First-principles data

- monoclinic Ag5 Cu1 (010) surface (No. 8), 4.2 Å film: MEAM (force field) surface energy per unit area 0.9 J/m2
- trigonal C2 Hf3 N4 Ti3 (No. 156), zirconium-on-hafnium substitution (site 3 of 3), 1 in 12: hybrid DFT (HSE06) N(E) within ~0.4 eV of EF 0.259 states/eV per atom
- orthorhombic O3 Si1 Zn1 (No. 72), arsenic-on-silicon substitution, 1 in 8: DFT (r2SCAN) total magnetization of the cell 1 Bohr magnetons, maximum atom-resolved spin moment 0.208 Bohr magnetons
- LaZn5Ga7 (C2), neutral Zn vacancy (next to 6 Ga and 4 Zn), 26-atom cell, from the pure elements: DFT-LDA (remark: doubtful: it includes the strain energy of another functional's geometry) formation energy 0.1 eV
- tetragonal Ag2 La5 Sb1 (No. 140), neutral vacancy on the lanthanum sublattice (12-fold site), 32-atom cell: hybrid DFT (HSE06) N(E) within ~0.4 eV of EF 0.950 states/eV per atom
- hexagonal O11 Sr1 Ta4 (No. 182), tellurium-on-tantalum substitution (site 2 of 2), 1 in 8: hybrid DFT (HSE06) calculated HOMO-LUMO gap 0.000 eV
- triclinic Mo1 Ti4 (No. 2), neutral titanium on the molybdenum site, 30-atom cell, Ti-rich: DFT (PBEsol) formation energy 0.1 eV
- N5 Ta4, (100)-oriented slab, about 14 Å thick: HSEsol calculated electronic band gap 0.0 eV
- Sc2InSe (P63/mmc), Cd substituting for In, 1 in 8: DFT (PBEsol) N(E) within ~0.4 eV of EF 0.615 states/eV per atom
- tetragonal Mn1 Ni1 P1 (No. 129): DFT (PBEsol) lowest q = 0 optical phonon frequency ν_opt (minus sign if imaginary) 136.6 cm^-1
- orthorhombic Ni3 Pd2 Pt5 Ru2 (No. 44): hybrid DFT (HSE06) calculated electronic band gap 0.0 eV
- orthorhombic Ag21 Al1 Sn2 (No. 71): MACE-MPA-0 (machine-learned potential) aggregate shear-wave velocity VS 1.470 km/s, Debye temperature ΘD from the average sound velocity 187.2 K